Bromine hopping between interstitial positions in tantalum nitride (P6̄2m) (resting configuration: Br substituting for N, displaced N atom pushed off its site, minimum-diffusivity direction within the (001) plane) was studied in r²SCAN+rVV10 + harmonic transition-state theory on rescaled r²SCAN geometries and vibrations (remark: not checked against measurements; the small cell strains the interstitial, raising its energy; the small cell strains the saddle, raising its energy; one saddle of the network is mostly a move of host atoms, with an assumed prefactor; a lower path may have been missed; most of the impurity would be trapped at vacancies, so a measured diffusivity would be lower), where its log10 diffusivity (m²/s, T = 100 °C) equals -72.4, its log10 diffusivity (m²/s, T = 400 °C) equals -42.7, its log10 diffusivity (m²/s, T = 800 °C) equals -28.9, its activation energy for diffusion from the Arrhenius slope at 400 °C equals 4.93 eV and its common logarithm of the diffusion frequency factor D₀ in m²/s at 400 °C equals -5.8.
ClF3 adsorbed on hydroxylated β-Ga2O3(010), with 5.8 terminal OH and 5.8 bridging OH per nm² (coverage 0.73 per nm², reacted: split into F2Cl (on O) and F (on Ga), 1 Cl-F bond opened) was studied in HSE06-D3//r²SCAN+rVV10 (remark: not checked against measurements; other products may be lower), where its reactive adsorption energy E_ads vs. gas-phase adsorbate (more negative = stronger binding) equals -2.35 eV.